Calculated properties

Task: estimate the transition-state theory on r2SCAN+rVV10 result for the reaction [C2H3O2]* + HfCp(OMe)3 → OMe* + [C2H3O2]Hf(C5H5)(OMe)2* (HfCp(OMe)3 = (cyclopentadienyl)trimethoxohafnium) at a full inhibitor layer of acetic acid (bound by AcOH + OH* → C2H3O2* + H2O; 6.7 per nm²), less one molecule per cell, on non-crystalline HfO$_2$ with 6.7 surface OH groups per square nanometer (supercell area 1.19 nm², p$_{gas}$ = 10 Pa) (remark: not checked against measurements; a higher saddle may lie on the way; an unconfirmed saddle; one patch of a glass that a learned potential made; with estimated vibrations).
Answer: log10 of the prefactor of the reaction from the adsorbed state in s⁻¹ at 250 °C 7.0 and log10 of the first-order rate constant for reaction of the adsorbed species, in s⁻¹, at 250 °C -4.4

Q: What does transition-state theory on r2SCAN+rVV10 give for the reaction O-H* + Ru(cymene)(chd) → O-Ru(chd)(cymene·H)* (Ru(cymene)(chd) = (1,3-cyclohexadiene)(p-cymene)ruthenium) on TiN(111) surface with a full O monolayer at bulk-continuation N sites, one in three O present as O-H (supercell area 0.93 nm², p$_{gas}$ = 10 Pa) (remark: this method missed its lab check on sticking probabilities; crowded by its periodic images; from a constrained structure, not a true saddle; with estimated vibrations)?
A: The log10 of the prefactor of the reaction from the adsorbed state in s⁻¹ at 250 °C is 13.1 and the log10 of the first-order rate constant for reaction of the adsorbed species, in s⁻¹, at 250 °C is 1.3.

Q: What does transition-state theory on r2SCAN+rVV10 give for the reaction W(CO)6 → W(CO)5* + CO* at a full inhibitor layer of butanethiol (bound by BuSH → C4H9S* + ½ H2; 6.1 per nm²) on pristine W(110) (supercell area 1.48 nm², p$_{gas}$ = 10 Pa) (remark: not checked against measurements; from a constrained structure, not a true saddle; other bonds change too; the inhibitors move aside, over an unknown barrier; the top may be a constrained point on the way into the layer; with estimated vibrations)?
A: The log10 of the prefactor of the reaction from the adsorbed state in s⁻¹ at 250 °C is 9.1 and the log10 of the first-order rate constant for reaction of the adsorbed species, in s⁻¹, at 250 °C is -41.3.

Task: estimate the transition-state theory on r2SCAN+rVV10 result for the reaction [C4H11O3Si]* + Ru(tmm)(CO)3 → [C4H11O3Si]Ru(tmm)(CO)2* + CO (Ru(tmm)(CO)3 = tricarbonyl(trimethylenemethane)ruthenium) at a full inhibitor layer of butyltrihydroxysilane (bound by Si(nBu)(OH)3 → SiC4H11O3* + ½ H2; 5.4 per nm²) on pristine Cu(111) (supercell area 1.48 nm², p$_{gas}$ = 10 Pa) (remark: not checked against measurements; from a constrained structure, not a true saddle; the reference layer relaxed to a lower form; with estimated vibrations).
Answer: log10 of the prefactor of the reaction from the adsorbed state in s⁻¹ at 250 °C 12.6 and log10 of the first-order rate constant for reaction of the adsorbed species, in s⁻¹, at 250 °C -47.6